compound & case & method & remark & distance from the attacked P to the double bond's O [Å] & d(P–F) between the attacked atom and the F from the molecule [angstrom] & F(molecule)–H(transferred) distance [angstrom] & distance from the double bond's O to the transferred H [Å] \\
\hline
borophosphosilicate glass (Si$_{28}$B$_{6}$P$_{4}$O$_{75}$, B:P:Si = 3:2:14) & reaction P=O + HF → P(F)-OH of one molecule with one P=O bond, at one 1.45 Å bond picked for a low transition state, with the attacked P bonded to 4 O, and the double bond's O to 1 P, in the product & r2SCAN+rVV10 & the glass is a bond-switching model & 1.58 & 1.73 & 2.03 & 0.97 \\